Calculated properties

- interstitial C at the asymmetric 35.4° grain boundary (1 -4 1)/(-11 -4 5) (Σ27) in fcc Cu, site ranked 1 of 65 from the most stable by a learned potential, 1.23 solute atoms per nm²: r²SCAN (remark: the solute changed the boundary's structure) shortest C-Cu contact 2.02 Å, net atomic charge of the C solute from Bader analysis -1.04 e, Voronoi volume of the carbon solute atom 7.7 Å3